| compound | symmetry | case | functional | result |
|---|---|---|---|---|
| Na₃Sr₃Sb₂Bi(10-10) surface | #189 | film thickness 21.3 Å | HSEsol+SOC | calculated band gap Eg 0.6 eV |
| K₂RbFrBrCl₃ | #6 | - | PBEsol | average electron effective mass 0.39 m_e |